r2SCAN run on ilmenite-type MgSnO3 (R-3, #148) finished: highest principal lattice thermal conductivity (LTC) at room temperature from an r2SCAN phonon BTE calculation = 14.02 W/m·K, r2SCAN gain in phonon thermal conductivity at room temperature with all elements monoisotopic = 2.42 %
r2SCAN run on ScZn12 (001) surface (I4/mmm, #139) finished: E_vac − EF = 4.33 eV